DFT results

With HSE06 on r2SCAN geometries, we obtain for a Zn atom (bonded to 4 O; 3.84 Å from the defect) at an O vacancy holding two H (charge 0; as two H on metals; the missing O was bonded to 2 In and 2 Ga; nearest metals Ga at 1.8 Å, In at 2.1 Å, Ga at 2.4 Å, In at 2.5 Å and In at 3.6 Å) in amorphous InGaZnO4 (cooled at 270 K/ps) (remark: such values missed their lab check; a learned potential made the glass) a quadrupole coupling C_Q of ⁶⁷Zn of -20.0 MHz. With ωB97M-V//ωB97X-D3(BJ), we obtain for the gas-phase dissociative electron attachment e⁻ + SnCl2(NEt2) → SnCl2 + NEt2⁻ (remark: not checked against measurements) a thermochemical threshold energy at 0 K of 0.39 eV. Calculations on a C atom (bonded to H, 2 C and Ru; C-C 1.41 Å, C-Ru 2.25 Å; one of 6 alike) of intact adsorbed (benzene)(1,3-cyclohexadiene)ruthenium on Ru(0001), with a quarter layer of O in hcp hollows (2×2) (coverage 0.99 per nm²) with PBEsol ΔSCF on r2SCAN+rVV10 geometries (remark: its lab check passed, but had no case like this) yield a core-level C 1s binding energy (from the Fermi level, calibrated to one measured line) of 285.00 eV. Calculations on the gas-phase dissociative electron attachment e⁻ + In(vinyl)2 → In(vinyl)⁻ + C2H3 with PBE0-D3(BJ)//ωB97X-D3(BJ) (remark: not checked against measurements) yield a thermochemical threshold energy at 0 K of 1.07 eV. Calculations on the gas-phase dissociative ionization e⁻ + Ru(CO)4(CNMe) → Ru(CO)4 + CNMe⁺ + 2 e⁻ (CNMe: methyl isocyanide) with B2GP-PLYP-D3(BJ)//ωB97X-D3(BJ) (remark: not checked against measurements) yield a thermochemical threshold energy at 0 K of 13.03 eV. Calculations on the capture of a free electron by vapor-phase TeO<sub>2</sub>(OH) with dissociation to TeO<sub>2</sub>⁻ + OH with ωB97M-V//ωB97X-D3(BJ) (remark: not checked against measurements) yield a thermochemical threshold energy at 0 K of -0.64 eV. With r2SCAN-D4/SMD//B3LYP-D4 with no outer waters, we obtain for the aqueous conversion of [La(C6H4O2)(H2O)7]⁺ (capped square antiprismatic, singlet, ligand bound by 2 phenolic O) to [La(C6H4O2)(H2O)5]⁺ (capped octahedral, singlet, ligand bound by 2 phenolic O) (balanced by liquid water; ligand, in any protonation state: catecholate) (remark: not checked against measurements) a standard Gibbs energy change at 25 °C of 4.4 kJ/mol. With r2SCAN+rVV10, we obtain for wz-AlN with a cation-site La concentration of 33.3% ((0001) film at -1% biaxial strain, one quasi-random Al32La16N48 cell) (remark: this method missed its lab check) an optical permittivity perpendicular to c of 6.04 and an optical permittivity along c of 6.04. With a mean-field microkinetic model on optB88-vdW//rev-vdW-DF2 (worse than guessing on published processes), we obtain for CoSi<sub>2</sub> thermal ALD (Co(acac)2/purge/SiH<sub>3</sub>N(CH<sub>3</sub>)<sub>2</sub>/purge) on the Si-terminated (111) surface of CoSi<sub>2</sub> (doses: 10 Pa for 2 s then 100 Pa for 10 s, with 5 s purges, acac: acetylacetonate) (remark: this model missed its lab check; growth from the precursor alone may be false; the model has no sink for the precursor's carbon, so any that stays limits growth; saturation is unsure, as dense layers rebuild the surface; no growth of CoSi2, with solid SiO2 favoured; that may be false, as this functional puts deposition too far uphill) a net Co growth per cycle (100 °C) of 0.00 atoms/nm², a net Si growth per cycle (100 °C) of 0.00 atoms/nm², a net Co growth per cycle (200 °C) of 0.00 atoms/nm², a net Si growth per cycle (200 °C) of 0.00 atoms/nm², a net Co growth per cycle (300 °C) of 0.00 atoms/nm² and a net Si growth per cycle (300 °C) of 0.00 atoms/nm². Calculations on a free-standing (111) film of 5 cation layers cut from polar orthorhombic (Pca21) ZrO2 (polar axis c, with 1 × (F⁻ added on the positive face and O replaced by F on the negative face) per 46 Å² cell) with r2SCAN on r2SCAN+rVV10 geometries (remark: not checked against measurements) yield a surface energy (mean of both faces, relative to the crystal and free HF and H2O at 0 K) of 0.78 J/m2, an energy relative to the bulk monoclinic (P21/c) phase and free HF and H2O at 0 K of 272.6 meV per cation, an energy of the crystal that it was cut from relative to the bulk monoclinic (P21/c) phase of 50.0 meV per cation, an energy change from the bare film (per pair of charges put on the faces, taking up HF and giving off H2O, negative if favorable) of -3.250 eV and a vacuum level at the polarization's positive face minus that at its negative face of 0.35 eV. Calculations on the recoil ejection of Br from the surface of Si(111), with one H on each top Si atom, then modified (H replaced by Br: 5.2 per nm²) (kick along the outward normal to the Br atom, which has 1 Br-Si bond to the surface and is outermost, 1.15 nm² cell at 0 K) with r2SCAN+rVV10 on r2SCAN geometries (remark: the same calculation in r2SCAN missed its lab check on differences between elements' cohesive energies) yield a frozen-atom removal energy (to take neutral Br far away with every atom frozen) of 3.71 eV. With transition-state theory on r2SCAN-D4//PBE0-D3(BJ), we obtain for the gas-phase reaction AsI3 + NH3 → AsI2(NH2) + HI (remark: not checked against measurements; the saddle lies below the separated products; the barrier from the reactants' complex may be much higher) a log10 of the rate per molecule in s⁻¹ under 100 Pa of the co-reactant (200 °C) of -2.4, a log10 of the rate per molecule in s⁻¹ under 100 Pa of the co-reactant (300 °C) of -1.4 and a log10 of the rate per molecule in s⁻¹ under 100 Pa of the co-reactant (400 °C) of -0.7. With scalar-relativistic CCSD(T), we obtain for an isolated pair of neutral He and Zn atoms (lowest electronic state found, head-on collision, by centre-of-mass energy) (remark: not checked against measurements) a distance of closest approach (at 1 eV) of 1.840 Å, a distance of closest approach (at 3 eV) of 1.413 Å, a distance of closest approach (at 10 eV) of 1.056 Å, a distance of closest approach (at 30 eV) of 0.804 Å, a distance of closest approach (at 100 eV) of 0.555 Å and a distance of closest approach (at 300 eV) of 0.3696 Å. Calculations on the reaction O-H* + MoCl5 → O-MoCl4* + HCl at a full inhibitor layer of acetic acid (bound by AcOH + OH* → C2H3O2* + H2O; 3.4 per nm²), less one molecule per cell, on amorphous SiO<sub>2</sub> film surface with an areal OH density of 4.1/nm² (1.45 nm² cell) with HSE06-D3(BJ)//r2SCAN+rVV10 (remark: not checked against measurements; one patch of a glass that a learned potential made; the slab has a lower form) yield a transition-state energy (relative to the separated reactants) of 0.13 eV, an activation barrier (from the adsorbed state) of 1.23 eV, a shift of the transition-state energy by the inhibitor (inhibited less uninhibited surface, each at its best site) of 0.64 eV, a reaction energy (from the separated reactants to the adsorbed products) of -0.64 eV and a reaction energy (from the separated reactants to the separated products) of -0.41 eV. Calculations on a Ga atom (neighbours O at 1.83, 1.84, 1.90 and 1.91 Å; nearest metal Zn at 2.97 Å; 2.79 Å from the defect) at interstitial H (charge 0; as H on metal; nearest metals Zn at 1.8 Å, Ga at 1.9 Å, Ga at 2.8 Å, Ga at 2.8 Å and Zn at 3.1 Å) in amorphous In-Ga-Zn-O (In:Ga:Zn = 1:3:2) with HSE06 on r2SCAN geometries (remark: a learned potential made the glass; this method's Ga and In couplings were 30 to 70% too small in two measured radicals; the isotropic part lacks core polarization; this form is never the stable one in HSE06) yield an isotropic ⁶⁹Ga hyperfine coupling of -41.2 MHz, a principal ⁶⁹Ga hyperfine value (smallest in size) of -40.0 MHz, a principal ⁶⁹Ga hyperfine value (middle in size) of -40.9 MHz and a principal ⁶⁹Ga hyperfine value (largest in size) of -42.7 MHz. Calculations on a-Ga-Zn-O (Ga:Zn = 1:1) containing an O_i defect (at a site where it rests at charge 0 as a peroxide ion, with O bonded to Zn at 2.02 Å, Ga at 2.04 Å, Zn at 2.25 Å, and O bonded to Zn at 1.99 Å, Zn at 2.02 Å) with DD-PBE0 (remark: a learned potential made the glass; not checked against measurements, and a related check on crystals missed; a single hole may be bound too weakly; one site in one model) yield a transition level below conduction band (0/-1) of 1.55 eV, a transition level below conduction band (-1/-2) of 2.48 eV, a transition level above valence band (0/-1) of 2.89 eV and a transition level above valence band (-1/-2) of 1.96 eV.